Computed values

Crystal & Functional & Formation energy [eV/atom] \\
\hline
D019 Ir$_3$W & r²SCAN+rVV10 & -0.37 \\